Calculated properties

Formula; Symmetry; System; Method; G0W0 hole effective mass along the lightest direction [m_e]; one-shot GW effective mass of holes in the heaviest direction [m_e]; Assured hole density-of-states effective mass (G0W0) [m_e]; p-type Fermi surface complexity factor N_v*K* from G0W0; Assured hole complexity factor (G0W0)
SrSn3Te4; Pm; start: r²SCAN, carriers: holes; G₀W₀@r2SCAN; 0.18; 1.35; 0.38; 1.1; 1.1